| Formula | Space group | Method | DOS at EF [per eV per atom] |
|---|---|---|---|
| La₂Pd₃PtIn₂ | P3m1, no. 156 | r2SCAN meta-GGA | 0.46 |
| Cs₂Pa₃OsO₁₂ | R-3m, no. 166 | r2SCAN meta-GGA | 0.14 |
| TiNi₉Al₂ | P4/mmm, no. 123 | r2SCAN meta-GGA | 0.61 |
| Sr₂TiRuO₆ | P4/mmm, no. 123 | r2SCAN meta-GGA | 0.12 |
| BaNi₃Ga₂ | C2/m, no. 12 | r2SCAN meta-GGA | 0.54 |
| CuAgAl | C2/m, no. 12 | r2SCAN meta-GGA | 0.24 |
| Mg₂Ru₂As | P4/mbm, no. 127 | r2SCAN meta-GGA | 0.28 |
| Mg3Ga8Al3 | Immm | r2SCAN meta-GGA | 0.35 |
| CaPd₆Al₁₂ | R-3m, no. 166 | r2SCAN meta-GGA | 0.22 |
| La4AsTeSe2 | P2/m | r²SCAN+rVV10 | 0.46 |
| SrRh₄Si₃ | P4/mmm, no. 123 | r2SCAN meta-GGA | 0.34 |
| Y8PTe4S3 | R-3m | r²SCAN+rVV10 | 0.26 |
| Ba₈In₂Sn | C2/m, no. 12 | r2SCAN meta-GGA | 0.36 |
| Ti₂VPdN | P4/mmm, no. 123 | r2SCAN meta-GGA | 0.34 |
| Hf6PdSb2 | P-62m | r2SCAN meta-GGA | 0.51 |
| MoGa | P4/nmm, no. 129 | r2SCAN meta-GGA | 0.50 |
| CaScZn₁₇ | R3m, no. 160 | r2SCAN meta-GGA | 0.24 |
| La₂Ag₄Ga₃Al | P-4m2, no. 115 | r2SCAN meta-GGA | 0.60 |
| Mg₂Pd₃Au₄ | C2/m, no. 12 | r2SCAN meta-GGA | 0.30 |
| Y₆RuPd₅ | Cmmm, no. 65 | r2SCAN meta-GGA | 0.54 |
| AgCuIrF₆ | P4₂nm, no. 102 | r2SCAN meta-GGA | 0.40 |
| Zr₃TaV₈ | R3m, no. 160 | r2SCAN meta-GGA | 1.51 |
| YMgZnIn | F-43m, no. 216 | r2SCAN meta-GGA | 0.25 |
| Ag2SnSe2 | C2/c | r²SCAN+rVV10 | 0.022 |
| TlSnAsTe₃ | P2₁/m, no. 11 | r²SCAN+rVV10 | 0.12 |
| Ca₄Mg₃Cu | P4/mmm, no. 123 | r2SCAN meta-GGA | 0.78 |
| Ag₂SbTe₂ | P-1, no. 2 | r²SCAN+rVV10 | 0.009 |
| HfMo₅ | Cmmm, no. 65 | r2SCAN meta-GGA | 0.55 |
| CrPo₂ | Pnnm, no. 58 | r²SCAN+rVV10 | 0.56 |
| Ca₂Ir₃CuSi₄ | P-4m2, no. 115 | r2SCAN meta-GGA | 0.53 |
| SrRhZn2Ga | P4/mmm | r2SCAN meta-GGA | 0.36 |
| Ca₂Cu₁₅Ag₂ | R-3m, no. 166 | r2SCAN meta-GGA | 0.30 |